Calculated properties

When CoPt<sub>2</sub>Sn<sub>4</sub> in R-3m is calculated with r²SCAN, the elastic constant C<sub>11</sub> is 145 GPa, the elastic constant C<sub>12</sub> is 79.7 GPa, the elastic constant C<sub>13</sub> is 82.1 GPa, the elastic constant C<sub>33</sub> is 199 GPa, the elastic constant C<sub>44</sub> is 47.4 GPa and the elastic constant C<sub>14</sub> is 6.9 GPa.

We ran r²SCAN on Zr<sub>3</sub>C<sub>2</sub>Sb in P6<sub>3</sub>/mmc and found that its elastic constant C<sub>11</sub> is 255 GPa, its elastic constant C<sub>12</sub> is 118 GPa, its elastic constant C<sub>13</sub> is 108 GPa, its elastic constant C<sub>33</sub> is 280 GPa and its elastic constant C<sub>44</sub> is 111 GPa.

We ran r²SCAN on Ag<sub>5</sub>Sn in C2 and found that its elastic constant C<sub>11</sub> is 115 GPa, its elastic constant C<sub>12</sub> is 93.3 GPa, its elastic constant C<sub>13</sub> is 69.9 GPa, its elastic constant C<sub>22</sub> is 117 GPa, its elastic constant C<sub>23</sub> is 69.8 GPa and its elastic constant C<sub>33</sub> is 146 GPa.

When HfMoMn<sub>4</sub> in F-43m is calculated with r²SCAN, the elastic constant C<sub>11</sub> is 216 GPa, the elastic constant C<sub>12</sub> is 56.8 GPa and the elastic constant C<sub>44</sub> is 85.9 GPa.